First-principles data

[HISS+SOC] AlZr₂Sc (I4/mmm): calculated VBM–CBM gap = 0.00 eV